First-principles data

crystal; symmetry; case; theory; remark; result
ScCu2Si2; I4/mmm; neutral Sc monovacancy (V_Sc), periodic cell with 25 atoms; mBEEF; -; average DOS within approximately ±0.4 eV of the Fermi level 0.267 states/eV per atom
VSn3S4Te4; P3m1; P substituting for S (site 4 of 4), 1 in 12; rVV10; doubtful: the cells may differ in a second way, such as a distortion that only some of them made, so their differences needn't come from the stated change; "average DOS within approximately ±0.4 eV of the Fermi level 0.554 states/eV per atom; spin polarisation near the Fermi level 22.21 %; total magnetic moment per cell 3.566 μB; largest local spin magnetic moment μ_spin 1.366 μB"
VGeO4; I-4; neutral Ge self-interstitial (Ge_i), periodic cell with 30 atoms; DFT-PBEsol; -; "average DOS within approximately ±0.4 eV of the Fermi level 0.326 states/eV per atom; spin polarisation near the Fermi level 96.46 %; total magnetic moment per cell 7 μB; largest local spin magnetic moment μ_spin 1.332 μB"
Ta3W; R-3m; neutral Ta monovacancy (V_Ta), periodic cell with 32 atoms; DFT-PBEsol; -; average DOS within approximately ±0.4 eV of the Fermi level 1.018 states/eV per atom
PdZrMoSe6; Cm; neutral Se monovacancy (V_Se) (site 4 of 6), periodic cell with 27 atoms; r2SCAN+SOC; -; average DOS within approximately ±0.4 eV of the Fermi level 0.317 states/eV per atom
SrAg9Zn3; C2/m; neutral Zn monovacancy (V_Zn) (10-fold site), periodic cell with 26 atoms; DFT (r2SCAN); -; average DOS within approximately ±0.4 eV of the Fermi level 0.316 states/eV per atom
GeSiC3; Cm; -; HISS; -; average DOS within approximately ±0.4 eV of the Fermi level 0.058 states/eV per atom
SrCuGe; P4/nmm; -; DFT (LDA); -; average DOS within approximately ±0.4 eV of the Fermi level 0.520 states/eV per atom
Ti2Rh5Si; Pbam; neutral Rh antisite on the Si site (Rh_Si), periodic cell with 32 atoms; OFR2; -; average DOS within approximately ±0.4 eV of the Fermi level 0.553 states/eV per atom
Zr5Pb3Sb; P63/mcm; neutral Zr-on-Pb antisite, 36-atom cell; HISS; -; average DOS within approximately ±0.4 eV of the Fermi level 0.424 states/eV per atom
TiNbWAl5; P4/mmm; Ta substituting for W, 1 in 4; HISS; -; average DOS within approximately ±0.4 eV of the Fermi level 0.305 states/eV per atom
MnCo2CuN; P2/m; Ag substituting for Cu, 1 in 6; DFT-PBEsol; -; "average DOS within approximately ±0.4 eV of the Fermi level 0.924 states/eV per atom; spin polarisation near the Fermi level -23.77 %; total magnetic moment per cell 25.67 μB; largest local spin magnetic moment μ_spin 2.301 μB"
BaYPt2P2; P-3m1; -; HISS+SOC; -; average DOS within approximately ±0.4 eV of the Fermi level 0.196 states/eV per atom
Ti4Nb12GaB15; Fmm2; -; r2SCAN+rVV10; -; average DOS within approximately ±0.4 eV of the Fermi level 0.284 states/eV per atom
In4Se3S2; C2/m; -; DFT (r2SCAN); -; average DOS within approximately ±0.4 eV of the Fermi level 0.233 states/eV per atom
Ta2S3; P6322; Sb substituting for Ta (site 1 of 3), 1 in 24; TM; -; average DOS within approximately ±0.4 eV of the Fermi level 0.434 states/eV per atom
CrIr2Rh; Ama2; Pd substituting for Rh (Pd_Rh), substituted fraction x = 1/8; TM; -; "average DOS within approximately ±0.4 eV of the Fermi level 0.902 states/eV per atom; spin polarisation near the Fermi level 36.97 %; total magnetic moment per cell 7.086 μB; largest local spin magnetic moment μ_spin 1.604 μB"
Fe2CoAl4; I4/mmm; -; LDA (VWN); doubtful: the average over energy may be far from the value at the Fermi level itself, and can even change the other way; average DOS within approximately ±0.4 eV of the Fermi level 0.755 states/eV per atom
VRhSb; F-43m; -; r2SCAN+rVV10; -; "average DOS within approximately ±0.4 eV of the Fermi level 0.700 states/eV per atom; spin polarisation near the Fermi level 94.11 %; largest local spin magnetic moment μ_spin 1.249 μB"
Nb7V; I4/mmm; Zr substituting for vanadium (Zr_V), substituted fraction x = 1/4; DFT (r2SCAN); -; average DOS within approximately ±0.4 eV of the Fermi level 1.423 states/eV per atom
Sr2Ag3ZnAl4; C222; -; vdW-DF2; -; average DOS within approximately ±0.4 eV of the Fermi level 0.480 states/eV per atom
Bi4SeS2; R-3m; neutral S antisite on the Se site (S_Se), periodic cell with 28 atoms; vdW-DF-cx; -; average DOS within approximately ±0.4 eV of the Fermi level 0.204 states/eV per atom
rutile WO2; P42/mnm; S substituting for O, 12.5% S; DFT-PBEsol; doubtful: the cells may differ in a second way, such as a distortion that only some of them made, so their differences needn't come from the stated change; average DOS within approximately ±0.4 eV of the Fermi level 0.318 states/eV per atom
BaCaGa2Si2; P63/mmc; neutral Ba vacancy, 36-atom cell; DFT (r2SCAN); -; average DOS within approximately ±0.4 eV of the Fermi level 0.325 states/eV per atom
B20 nickel monosilicide; -; Sn substituting for Si (Sn_Si), 12.5% Sn substitution; DFT (LDA); -; average DOS within approximately ±0.4 eV of the Fermi level 0.367 states/eV per atom
La3Pt4Ge4; Immm; neutral Pt self-interstitial (Pt_i), periodic cell with 33 atoms; WC; -; average DOS within approximately ±0.4 eV of the Fermi level 0.581 states/eV per atom
phi-AgIn2; I4/mcm; -; hybrid DFT (HSE06); -; average DOS within approximately ±0.4 eV of the Fermi level 0.355 states/eV per atom
SrCaIr2Si2; P4mm; neutral Ir antisite on the Si site (Ir_Si) (site 2 of 2), periodic cell with 24 atoms; hybrid DFT (HSE06); -; average DOS within approximately ±0.4 eV of the Fermi level 0.394 states/eV per atom
Li2AuGe; F-43m; neutral Au antisite on the Li site (Au_Li) (next to 4 Ge and 4 Li), periodic cell with 32 atoms; DFT-PBEsol; -; average DOS within approximately ±0.4 eV of the Fermi level 0.233 states/eV per atom
InAl5P4Sb2; P3m1; -; DFT (r2SCAN); doubtful: the average over energy may be far from the value at the Fermi level itself, and can even change the other way; average DOS within approximately ±0.4 eV of the Fermi level 0.077 states/eV per atom
Hg2PoTe; P4/mmm; -; r2SCAN+SOC; -; average DOS within approximately ±0.4 eV of the Fermi level 0.532 states/eV per atom
Zr3NbSi4C8; Pm; -; AM05; -; average DOS within approximately ±0.4 eV of the Fermi level 0.228 states/eV per atom